r2SCAN + spin-orbit coupling predicts that negative charge carriers (e⁻) in Fe2P-type BaI2 has a peak relaxation-time-normalized power factor at 300 K of 3.0 ×10¹⁰ W/(m K² s), a peak relaxation-time-normalized power factor at 600 K of 8.3 ×10¹⁰ W/(m K² s) and a peak relaxation-time-normalized power factor at 900 K of 15 ×10¹⁰ W/(m K² s).
HSE06 + spin-orbit coupling gives negative charge carriers (e⁻) in LaAlH6 (R-3m) a peak thermoelectric power factor per relaxation time at 300 K for a thermopower magnitude of 100 μV/K or more of 15 ×10¹⁰ W/(m K² s) and a peak thermoelectric power factor per relaxation time at 600 K for a thermopower magnitude of 100 μV/K or more of 55 ×10¹⁰ W/(m K² s).
r²SCAN gives Na5InS4 (P21/m) a largest ωLO among the polar modes of 342 1/cm.
HSE06 + spin-orbit coupling gives negative charge carriers (e⁻) in HgZn2Te3 (Cc) a peak relaxation-time-normalized power factor at 300 K of 1.2 ×10¹⁰ W/(m K² s), a peak relaxation-time-normalized power factor at 600 K of 4.1 ×10¹⁰ W/(m K² s) and a peak relaxation-time-normalized power factor at 900 K of 14 ×10¹⁰ W/(m K² s).
r2SCAN and HSE06 predicts that double perovskite NaLa2IrO6 has a wavenumber ν̃ of the most intense IR line of 382 1/cm, an integrated molar absorption coefficient of the strongest IR band of 1117 km/mol, an IR intensity summed over all modes of 8429 km/mol and a largest ωLO among the polar modes of 693 1/cm.
r²SCAN gives warwickite-type MgScO(BO3) (temperature: 600 K) a cubic anharmonic force as a percentage of the harmonic force at classical thermal displacements of 18, a 4ph percentage of the scattering rate of heat-carrying modes of 16 and a tunnelling contribution as a percentage of thermal conductivity of 25.
HSE gives Ge 3d5/2 core-level photoemission in inverse perovskite Sr3GeO (Pnma) a binding energy relative to the valence band maximum of 27.50 eV.
r²SCAN predicts that La2O2(O2) (Immm) (temperature: 300 K) has a frequency below which phonons contribute 50% of κL of 71 1/cm and a frequency below which phonons contribute 90% of κL of 262 1/cm.